TiN(111) with 1 ML of O in the next N positions and H on 1/3 of the O, holding the O-MoO2Br* left by O-H* + MoO2Br2 → O-MoO2Br* + HBr, reaction MoO2Br* + H2 → MoHO2* + HBr, A = 0.93 nm² per cell / r²SCAN+rVV10 (remark: a structure isn't fully relaxed) / dTS(H–Br) of the bond formed in the reaction: 1.48 Å / dTS(Mo–H) of the bond formed in the reaction: 1.76 Å / H-H distance at the transition state, for a bond that the reaction breaks: 1.46 Å / lower bound on the imaginary frequency of the transition state: 611 cm^-1
SiO2(101) (α-cristobalite, OCH3 coverage 4.9 nm⁻²), reaction RuO4 → RuO4* (with its Ru=O added across a bond of the surface's Si, which opens), A = 1.63 nm² per cell / HSE06-D3(BJ)//r²SCAN+rVV10 (remark: not checked against measurements; the product is barely a minimum) / reaction energy before product desorption, relative to the separated reactants: 1.67 eV
bare Cu(111), reaction HfCl4 → HfCl4* (between the inhibitors) at a full inhibitor layer of p-toluidine (bound by toluidine → C7H8N* + ½ H2; 4.0 per nm²), less one molecule per cell,, 1.48 nm² cell, gas at 10 Pa / transition-state theory on optB88-vdW//r²SCAN+rVV10 (remark: not checked against measurements; from a constrained structure, not a true saddle; the inhibitors move aside, over an unknown barrier; the top may be a constrained point on the way into the layer; with estimated vibrations) / Arrhenius activation energy at 250 °C, relative to the adsorbed state: 0.70 eV / lg(k/s⁻¹) for the reaction starting from the adsorbed state, 250 °C: 6.4 / log10 of the backward rate constant (s⁻¹) at 250 °C: -4.1 / lg of the reactive collision probability at the surface at 250 °C: -5.0
product state of Mo(cht)(CO)3 → Mo(cht)(CO)2* + CO on amorphous HfO2 with 6.7 OH per nm², reaction Mo(cht)(CO)2* + H2 → Mo(cht)(CO)2(H2) (which leaves the surface), lateral cell area 1.19 nm², under 10 Pa of gas / transition-state theory on optB88-vdW//r²SCAN+rVV10 (remark: not checked against measurements; a higher saddle may lie on the way; one patch of a glass that a learned potential made; the precursor's own reaction is doubtful; the reference surface relaxed to a lower form; the surface rearranged as it relaxed) / Arrhenius activation energy at 250 °C, relative to the adsorbed state: 0.77 eV / lg(k/s⁻¹) for the reaction starting from the adsorbed state, 250 °C: 4.3 / log10 of the backward rate constant (s⁻¹) at 250 °C: 7.2 / lg of the reactive collision probability at the surface at 250 °C: -8.7
(110) face of tungsten with a half monolayer of atomic oxygen adsorbed in threefold hollow positions (2×1 periodicity), bis(ethylcyclopentadienyl)ruthenium adsorbed, lateral cell area 1.13 nm², under 10 Pa of gas / transition-state theory on rev-vdW-DF2//r²SCAN+rVV10 (remark: not checked against measurements) / log10 of the equilibrium fractional coverage by the intact molecule at 250 °C, ignoring reactions: -5.8
bare ruthenium(0001), reaction Hf(NMe2)4 → C8H23HfN4* + H* (by C-H scission; Hf(NMe2)4 = tetrakis(dimethylamido)hafnium) at a full inhibitor layer of pentanenitrile (bound by BuCN → C5H8N* + ½ H2; 2.5 per nm²), less one molecule per cell,, lateral cell area 1.57 nm², under 10 Pa of gas / transition-state theory on rev-vdW-DF2//r²SCAN+rVV10 (remark: not checked against measurements; a higher saddle may lie on the way; an unconfirmed saddle; no path to this product was searched; with estimated vibrations) / log10 of the backward rate constant (s⁻¹) at 250 °C: 7.5
amorphous Al2O3 surface with an OH density of 7.2 nm⁻², reaction acetone → acetone* (bound by its C and its O, with one of the surface's OH pulled off it and onto the C in the product's settled form), lateral cell area 1.11 nm², under 10 Pa of gas / transition-state theory on r²SCAN+rVV10 (remark: this method missed its lab check on sticking probabilities; a lower path may exist; includes a surface proton's move; one patch of a glass that a learned potential made; the product can fall back, so it assumes a further step that takes 1 s; the slab has a lower form) / log10 of the net rate per site in s⁻¹ at 150 °C, ignoring competing reactions: -6.8 / log10 of the net rate per site in s⁻¹ at 250 °C, ignoring competing reactions: -8.4 / log10 of the net rate per site in s⁻¹ at 350 °C, ignoring competing reactions: -9.5 / log10 of the net rate per site in s⁻¹ at 450 °C, ignoring competing reactions: -10.3